Calculated properties

| formula | case | theory | remark | result |
|---|---|---|---|---|
| gas-phase ligand exchange Ru(Me-amd)2(CO)2 + SiH2Cl2 → Ru(Me-amd)Cl(CO)2 + SiH2ClN(C(CH3)(NCH3))(CH3) | Me-amd: N,N'-dimethylacetamidinate | ωB97X-D3(BJ) | - | entropy of activation at 298 K with respect to the free reactants (singlet channel, 1 bar standard state) -219.6 J/(mol K); ZPE contribution to ΔH‡ relative to the separated reactants on the singlet surface 10.0 kJ/mol |
| the gas-phase oxidative addition RhCl(PF3)2 + N2H4 → Rh(NH2)2Cl(PF3)2 | - | ωB97X-D3(BJ) | spin-contaminated | entropy of activation at 298 K with respect to the free reactants (singlet channel, 1 bar standard state) -177.6 J/(mol K); ZPE contribution to ΔH‡ relative to the separated reactants on the singlet surface -4.1 kJ/mol |
| the gas-phase protolysis MoBr4 + HI → MoBr3I + HBr | - | ωB97X-D3(BJ) | - | S(TS) − S(separated reactants) at 298 K and 1 bar on the triplet path -139.7 J/(mol K); ΔE_ZPE (triplet TS minus separated reactants) 3.5 kJ/mol |
| gas-phase silylation reaction ZrCl4 + SiH4 → Zr(SiH3)Cl3 + HCl | - | ωB97X-D3(BJ) | - | entropy of activation at 298 K with respect to the free reactants (singlet channel, 1 bar standard state) -122.5 J/(mol K); ZPE contribution to ΔH‡ relative to the separated reactants on the singlet surface -2.8 kJ/mol |
| oxidative addition reaction MoI4 + NH3 → MoH(NH2)I4 in the gas phase | - | ωB97X-D3(BJ) | - | S(TS) − S(separated reactants) at 298 K and 1 bar on the triplet path -141.2 J/(mol K); ΔE_ZPE (triplet TS minus separated reactants) -6.8 kJ/mol |
| homogeneous gas reaction in which RuF5 and SiH2Cl2 swap ligands to yield RuHF4 and SiHCl2F | - | ωB97X-D3(BJ) | - | activation entropy at 298 K and 1 bar (from separated reactants, quartet path) -175.0 J/(mol K); zero-point contribution to the activation enthalpy (from separated reactants, quartet path) 5.3 kJ/mol |
| gas-phase ligand exchange NbH3Cp2 + Al(CH3)3 → NbH2(CH3)Cp2 + AlH(CH3)2 | - | ωB97X-D3(BJ) | - | entropy of activation at 298 K with respect to the free reactants (singlet channel, 1 bar standard state) -191.4 J/(mol K); ZPE contribution to ΔH‡ relative to the separated reactants on the singlet surface 6.9 kJ/mol |
| gas-phase ligand exchange between Cu(acac)2 and Zn(C2H5)2 to give Cu(C2H5)(acac) and Zn(C2H5)(acac) | acac: acetylacetonate | ωB97X-D3(BJ) | - | activation entropy at 298 K and 1 bar relative to the separated reactants on the doublet surface -197.9 J/(mol K); vibrational zero-point component of Δ‡H on the doublet PES referenced to the separated reactants 2.1 kJ/mol |
| ZrF4 + HCl → ZrClF3 + HF (gas-phase protonolysis) | - | ωB97X-D3(BJ) | - | entropy of activation at 298 K with respect to the free reactants (singlet channel, 1 bar standard state) -128.1 J/(mol K); ZPE contribution to ΔH‡ relative to the separated reactants on the singlet surface 1.3 kJ/mol |
| gas-phase addition of HI to MoOCl4 to form Mo(OH)Cl4I | - | ωB97X-D3(BJ) | - | entropy of activation at 298 K with respect to the free reactants (singlet channel, 1 bar standard state) -143.8 J/(mol K); ZPE contribution to ΔH‡ relative to the separated reactants on the singlet surface -0.9 kJ/mol |
| gas-phase silylation reaction IrCl3 + Si2H6 → Ir(SiH3)Cl2 + SiH3Cl | - | ωB97X-D3(BJ) | - | S(TS) − S(separated reactants) at 298 K and 1 bar on the triplet path -172.7 J/(mol K); ΔE_ZPE (triplet TS minus separated reactants) 5.2 kJ/mol |
| the gas-phase addition WOCl4 + HCl → W(OH)Cl5 | - | ωB97X-D3(BJ) | - | entropy of activation at 298 K with respect to the free reactants (singlet channel, 1 bar standard state) -142.8 J/(mol K); ZPE contribution to ΔH‡ relative to the separated reactants on the singlet surface -0.6 kJ/mol |